First-principles data

compound  case  method  remark  result
bare Ru(0001)  reaction Ir(MeCp)(chd) → Ir(chd)* + MeCp* (Ir(MeCp)(chd) = (1,3-cyclohexadiene)(methylcyclopentadienyl)iridium), 1.01 nm² cell  r2SCAN+rVV10  crowded by its periodic images  Bader charge of the reacting Ru atom at the transition state 0.03 e; Bader charge of the reacting Ir atom at the transition state 0.15 e
non-crystalline RuO2 skin on Ru(0001) carrying 3.8 OH groups per nm² (native oxide of ruthenium, modelled)  reaction HfCl4 → HfCl3* + Cl* at a full inhibitor layer of 3-hexyne (bound by hexyne → C6H10*; 0.6 per nm²), surface cell area 1.57 nm²  r2SCAN+rVV10  one patch of a glass that a learned potential made  Bader charge of the reacting Ru atom at the transition state 1.16 e; Bader charge of the reacting O atom at the transition state -1.02 e; Bader charge of the reacting Hf atom at the transition state 2.53 e; Bader charge of the reacting Cl atom at the transition state -0.55 e
Cu(111) (clean surface)  reaction Ru(tmm)(CO)3 → Ru(tmm)(CO)2* + CO* (Ru(tmm)(CO)3 = tricarbonyl(trimethylenemethane)ruthenium) at a full inhibitor layer of (dimethylamino)dimethyl(octyl)silane (bound by SiMe2(nOct)(NMe2) → SiC12H28N* + ½ H2; 1.3 per nm²), surface cell area 1.48 nm²  r2SCAN+rVV10  the inhibitors move aside, over an unknown barrier  Bader charge of the reacting Ru atom at the transition state 0.70 e; Bader charge of the reacting C atom at the transition state 0.72 e